Computed values

| Formula | Symmetry | Functional | Result |
|---|---|---|---|
| MgNiCm2O6 | R-3 | HSE06 | calculated E$_{gap}$ 2.75 eV |
| AgCuHgGeS4 | I-4 | r²SCAN | bulk-to-shear modulus ratio 3.18; longitudinal wave velocity 4.19 km s⁻¹; transverse speed of sound 1.97 km s⁻¹; mean sound velocity v$_m$ 2.22 km s⁻¹; Debye characteristic temperature 238 K; minimum phonon thermal conductivity 0.59 W m-1 K-1 |
| triclinic AgNi$_2$TeO$_6$ | No. 1 | r2SCAN+U | Ag spin moment magnitude (with SOC) 0.42 μ_B; Ni spin moment magnitude (with SOC) 1.66 μ_B; total spin magnetic moment with spin-orbit coupling 0.99 μB per formula unit |
| tetragonal Rb$_2$KMnF$_6$ | No. 87 | r2SCAN+U | ΔH$_f$ -3.00 eV/atom |
| tetragonal Sr$_4$CaGe$_3$ | No. 140 | r²SCAN | imaginary part of the interband dielectric function at 3 eV 11; imaginary part of the interband dielectric function at 5 eV 5.1 |
| D019 WCo3 | P63/mmc | r²SCAN | largest magnetic moment from the spin density integrated over an atomic sphere 1.13 μ_B |
| SrHf2F10 | C2/c | r²SCAN | bulk elastic modulus 44 GPa |
| tetragonal ordered ScAs$_{0.2}$P$_{0.8}$ | No. 87 | r²SCAN | Sc 3d electron count per atom (filled states) 1.8; As 4s electron count per atom (filled states) 1.6; mean energy of the filled arsenic 4s states measured from the Fermi level -10.65 eV; As 4p electron count per atom (filled states) 4.0; mean energy of the filled arsenic 4p states measured from the Fermi level -2.51 eV; P 3p electron count per atom (filled states) 4.1 |
| MgAg4Al3 | C2/m | r²SCAN | Ag 4d electron count per atom (filled states) 9.8; mean energy of the filled silver 4d states measured from the Fermi level -6.03 eV; Al 3p electron count per atom (filled states) 2.7; mean energy of the filled aluminum 3p states measured from the Fermi level -3.90 eV |
| tetragonal WCrAl$_2$ | No. 99 | r²SCAN | ΔH$_f$ -0.06 eV/atom |
| tetragonal ThAsSe | No. 129 | r²SCAN | mean atoms-in-molecules (AIM) charge on Th 2.04 e; mean atoms-in-molecules (AIM) charge on As -0.81 e; mean atoms-in-molecules (AIM) charge on Se -1.23 e |
| rhombohedral platinum trifluoride | No. 148 | r²SCAN | effective valence band density of states (300 K) 3.1e+20 cm^-3; energy separation to the next valence band of the same spin 0.00 eV; energy distance to the opposite-spin VBM 0.44 eV |
| rhombohedral SrU(BO$_3$)$_2$ | No. 148 | r2SCAN+U | electron effective mass 9.70 m₀ |
| Ca4Cu5Si3 | Cm | r²SCAN | Cu 3d electron count per atom (filled states) 9.8; mean energy of the filled copper 3d states measured from the Fermi level -3.23 eV; Si 3p electron count per atom (filled states) 3.8; mean energy of the filled silicon 3p states measured from the Fermi level -2.79 eV |
| orthorhombic Y$_4$CuAu$_3$ | No. 25 | r²SCAN | ratio of absorption cross-section to particle volume for a small sphere suspended in water at wavelengths of 400 to 700 nm 30 μm²/μm³; ratio of absorption cross-section to particle volume for a small sphere suspended in water at wavelengths of 700 to 1350 nm 5.3 μm²/μm³ |
| orthorhombic PdCuZn$_2$ | No. 59 | r²SCAN | density of states at the Fermi level 0.31 per eV per atom |